Simulation summary

[DFT-PBE] rhombohedral TaBiBa2O6: lattice constant a = 6.154 Å, lattice constant c = 14.87 Å, density = 7.771 g/cm³, mean distance to the nearest neighbour = 2.198 Å, shortest distance from Ta to its first shell of neighbours = 2.014 Å, longest distance from Ta to its first shell of neighbours = 2.014 Å
[PET-OMAD-S (machine-learned potential)] yttrium indium nitride Y2InN3 (space group P-3m1), +2% uniaxial strain along [0001], other dimensions held: energy relative to the unstrained cell = 4.931 meV/atom, uniaxial stress, positive in tension = 5.772 GPa
[DFT-PBEsol] tungsten molybdenum carbide WMo5C6 (space group Amm2), -1.5% uniaxial strain along [001], other dimensions held: calculated band gap = 0.00 eV
[DFT-PBE] InGa3As4 (space group P-43m): density = 5.111 g/cm³, mean distance to the nearest neighbour = 2.530 Å, lattice constant a = 5.874 Å, mean distance from the In site to its 4 nearest neighbours = 2.631 Å
[DFT (LDA)] Re4S3Se2Te3 (space group P3m1) (remark: doubtful: it includes the strain energy of another functional's geometry): formation energy = -0.09 eV per atom
[DFT-PBEsol] Fe6CoPt5 intermetallic (space group P4/mmm), on the lattice of Fe6CoNi5: net magnetic moment = 1.33 μB per atom
[DFT-PBE] CuGaSi2O6 (space group C2/c): volume = 14.1 Å³ per atom
[SevenNet-0 (machine-learned potential)] In3PSb2 (space group I-4m2): bulk modulus = 40 GPa
[MACE-MPA-0 (machine-learned potential)] zirconium disulphide, sheet, +1.2% uniaxial strain in its plane, at right angles to a shortest lattice vector (remark: without LO-TO splitting): highest zone-center phonon frequency = 309 cm⁻¹
[DFT-PBE] HfGeSi4N8 (space group I-4), +1% uniaxial strain along [001]: calculated band gap = 2.59 eV
[HSEsol] CdHgSSe (space group R3m), +0.8% uniaxial strain along [0001]: calculated smallest direct gap = 0.652 eV
[DFT-PBE] titanium platinum selenide TiPtSe4 (space group P2/m) (remark: doubtful): density of states within about 0.2 eV of the Fermi level = 0.250 states/eV per atom